Computed values

r2SCAN+U shifted to the HSE06 gap predicts that NiCoTeO6 [P42nm] has a static refractive index n(0) of 3.50, an ion-clamped dielectric constant of 12.2, a n at 589 nm of 2.26, a long-wavelength birefringence of 0.279, a 589 nm birefringence of 0.200 and a photon energy at which the direct absorption coefficient reaches 1 μm⁻¹ of 0.94 eV.
r2SCAN shifted to the HSE06 gap gives CsPN₂ [C2/c, monoclinic] a static refractive index n(0) of 1.80, an ion-clamped dielectric constant of 3.23, a n at 589 nm of 1.82, a long-wavelength birefringence of 0.100, a 589 nm birefringence of 0.103 and an Abbe value of 45.